1. NbPtIn (space group P-62m): PBEsol+DMFT largest long-lived d-shell local moment in the paramagnetic state 0.198 μ_B, maximum equal-time d-shell moment 1.766 μ_B, ratio of the quasiparticle effective mass to the band mass 1.120
2. Cu₂InSn (space group Pmc2₁): r2SCAN+SOC (remark: doubtful) density of states within about 0.2 eV of the Fermi energy 0.325 states/eV per atom
3. HfNi₄S₄ (space group I-42m): PBEsol cell volume per atom 16.0 Å³ per atom
4. tetrataenite (NiFe), sheared by +2.25% between the [001] and [100] axes: PET-OMat-S (machine-learned potential) strain energy E_s 2.168 meV per atom, τ 2.751 GPa
5. CuNbO3 (space group P21/c), +1.6% biaxial strain in the (100) plane, other dimensions held: r2SCAN energy at which optical absorption first reaches 10 per micrometre 1.535 eV, optical reflectance for 589 nm light 32.34 %, index of refraction at 589 nm 2.951, extinction coefficient κ (λ = 589 nm) 1.354, index of refraction at 193 nm 1.994, extinction coefficient κ (λ = 193 nm) 1.481
6. KInAs (space group C2/m): PBEsol bulk modulus K 26 GPa
7. Ag₂HfSeO₆ (space group Fm-3m): QSGW computed minimum direct energy gap 4.361 eV
8. LaPdSb (space group P63/mmc): PET-MAD-S 1.6 (machine-learned potential) cell volume per atom 25.6 Å³ per atom
9. CuBi (space group Pmma): SCAN+rVV10 cell volume per atom 21.1 Å³ per atom
10. MnAu5 (space group Cmmm): BEEF-vdW (remark: doubtful: it includes the strain energy of another functional's geometry) E_form 0.01 eV/atom
11. Co₃Pt₅ (space group P4/mmm): r2SCAN density of states within about 0.2 eV of the Fermi energy 0.736 states/eV per atom, spin polarization around the Fermi energy -54.74 %, largest on-site spin moment 2.223 μ_B
12. KLuFeCl₆ (space group P312): TPSS net magnetization 0.44 μB per atom
13. C₄Cl₃CoO₄Ge (space group R3): r2SCAN+D3(BJ) bulk modulus K 9 GPa
14. K₂MgPbI₆ (space group Fm-3m): HSE06 computed E_g 2.83 eV
15. HfCo₂Sn (space group P4₂/mmc): PET-OMat-S (machine-learned potential) aggregate shear-wave velocity V_S 2.361 km/s, elastic Debye temperature θ_D 314.2 K
16. In3BP2As2 (space group Cmm2): HSE06 cell volume per atom 22.6 Å³ per atom
17. C₂₄H₂₂N₂O₄ (space group P-1), P = 1.5 GPa: PBEsol+D3 electron effective mass 1.23 m_0
18. Nb₃CrC₂N₂ (space group P3m1): PET-OMat-S (machine-learned potential) E_form -0.56 eV/atom
19. mu-Nb₇Co₆, +1% uniaxial strain parallel to [1-100]: PBEsol cell volume per atom 13.9 Å³ per atom
20. UPtSn (space group P-62m): LDA net magnetization 0.85 μB per atom
21. Ni₆InGaN (space group P4/nmm): SCAN+rVV10 (remark: doubtful: it includes the strain energy of another functional's geometry) E_form -0.18 eV/atom
22. Hg₃Zn₄Te₇ (space group R3m), -3% isotropic strain within the (0001) plane: r2SCAN cell volume per atom 30.2 Å³ per atom
23. Rb₂MnI₆ (space group Fm-3m): MS1 net magnetization 0.33 μB per atom
24. NbMoTe₄ (space group Amm2), +0.8% uniaxial strain parallel to [100]: vdW-DF-C09 density of states within about 0.2 eV of the Fermi energy 0.592 states/eV per atom